amorphous SnO<sub>2</sub> with one added Ru atom (charge state q = 0, lowest-energy site per supercell, averaged over supercells) was studied in r2SCAN+rVV10 on r2SCAN geometries (remark: not checked against measurements; a learned potential made the glass; charge or spin leaves the guest in some cells), where its solution energy (against bulk Ru) equals 0.14 eV and its solution energy (against a free Ru atom) equals -6.53 eV. Within optB86b-vdW on r2SCAN geometries, hafnium at the tantalum position (Hf<sub>Ta</sub>) in tetragonal Ta<sub>4</sub>N<sub>5</sub> in I4/m (remark: not checked against measurements) is found to have a solution energy (against bulk Hf and bulk Ta) of -1.28 eV.